DFT results

LAK gives CoMn in P-6m2, #187 (remark: doubtful: it includes the strain energy of another functional's geometry) an enthalpy of formation of 0.90 eV atom⁻¹.

DFT (LDA) predicts that TaRuIrCo in Pmmm has an enthalpy of formation of -0.41 eV atom⁻¹.

PET-MAD-S 1.6 (machine-learned potential) predicts that GeSiCSn in P3m1, #156 has an enthalpy of formation of 0.48 eV atom⁻¹.

DFT (LDA) predicts that PbCdS2 in R3m, #160 has an enthalpy of formation of -0.47 eV atom⁻¹.

DFT (r2SCAN) predicts that cubic PbTiO3 in Pm-3m, #221 (initial space group: Pm-3m) (remark: doubtful: it includes the strain energy of another functional's geometry) has an enthalpy of formation of -2.49 eV atom⁻¹. In experiments on PbTiO3 (P4mm), the formation enthalpy is -1195 kJ/mol (298 K).

DFT-PBE gives HoCo2As2 in P4/nmm, #129 an enthalpy of formation of -0.71 eV atom⁻¹.

DFT (r2SCAN) gives Ba3CaP2O in P4/mmm (remark: doubtful: it includes the strain energy of another functional's geometry) an enthalpy of formation of -1.44 eV atom⁻¹.

rev-vdW-DF2 gives TiHf2S3Se3 in P3m1, #156 an enthalpy of formation of -1.45 eV atom⁻¹.